Within DFT-r2SCAN, Be2TeSe [P-4m2] is found to have a band gap pressure coefficient of -29.5 meV/GPa, a calculated band-gap deformation potential dE_g/d ln V of 2.00 eV, a calculated dE_g^dir/d ln V of 2.00 eV and a B of 67.7 GPa.

C10H12MnN2O6 [C2/c] was studied in r2SCAN+rVV10, where its electron DOS mass mde equals 3.1 mₑ, its effective DOS Nc (T = 300 K) equals 1.4e+20 per cm³, its energy separation to the next conduction band of the same spin equals 0.33 eV, its mdh* equals 25 mₑ, its effective density of states for holes at room temperature equals 3.2e+21 per cm³ and its splitting between the top valence band and the next same-spin band equals 0.13 eV.